Simulation summary

We ran PET-OMat-S (machine-learned potential) on Ba2FeNbO6 (space group P4/mmm) (P4/mmm ordered phase, 67% dissimilar pairs) and found that its relative energy E_rel (reference: Fm-3m ordering) is 18.30 meV/atom.
When InGaPSb (space group R3m) is calculated with PET-OMat-S (machine-learned potential), the ΔH_f is -0.09 eV per atom.